Computed values

| Crystal | System | Method | Remark | ¹⁸¹Ta anisotropic hyperfine parameter b (A∥ = a + 2b) [MHz] |
|---|---|---|---|---|
| corundum (Al2O3) | tantalum substitutional on aluminum (Ta_Al), charge +1, spin 1/2, about C1 symmetry, nucleus: Ta with 6 O at 1.91 to 2.09 Å, part of the defect and with the most spin | HSE06 | transition-metal guests' couplings missed their lab check; the orbital term is left out, and may be large; the isotropic part lacks core polarization; in a test radical the isotropic part was over 25% off the all-electron value | -86.5 |